{"formula": "NiTa2S6", "sg": "C2/m, #12", "case": "2D form, 2 layers", "xc": "PBEsol+DMFT", "max. long-lived d moment (PM state) [μ_B]": 0.000, "max. instantaneous d moment [μ_B]": 0.983, "quasiparticle mass enhancement": 1.024}
{"formula": "orthorhombic LuFeO3", "lab value": "saturation moment per atom = 0.0108 μB (orthoferrite, in a saturating field, weak ferromagnetic moment of canted antiferromagnet)", "xc": "r2SCAN+rVV10", "net spin moment [μB per atom]": 1.00}